Calculated properties

Within r²SCAN+rVV10, Cr4La4SeS in C2/m (remark: not the ground state; doubtful) is found to have a calculated energy band gap of 0.00 eV.
AgCuCdSiSe4 in I-4 was studied in hybrid DFT (HSE06), where its me* equals 0.14 m₀.
Mg2SeTe in P3m1 (+2.25% shear strain between [0001] and [1-100]) was studied in hybrid DFT (HSE06), where its calculated minimum vertical band gap equals 2.625 eV.
AlZn3Sr in I4mm was studied in DFT-PBEsol, where its bulk modulus B equals 58 GPa.